Simulation summary

CrTiVO6 (space group P42nm) | r2SCAN+U | maximum local magnetic moment: 2.32 μ_B | saturation magnetisation μ_0M_s: 0.39 T | E(lowest non-FM order) − E(FM): 6 meV per magnetic atom
CaGaF$_5$ (space group C2/c, #15), spin polarization neglected | r2SCAN+U | calculated E$_g$^dir: 6.97 eV